DFT results

Q: What does HSE06-D3(BJ) give for the band of the O-H stretch of weakly hydrogen-bonded OH bonded to Hf and Si (one mode per cell) at the reacting site after the step (O)2HfCl2* + H2O → (O)2HfCl(OH)* + HCl (earlier: HfCl4 binds at O-H and loses Cl as HCl, then the grafted group loses Cl as HCl to another O-H) on amorphous SiO2 with 4.1 OH/nm² (1.5 nm² cell) (remark: one small patch, and a learned potential made the glass; the product may have lower forms)?
A: The average length of the stretching bonds is 0.967 angstrom.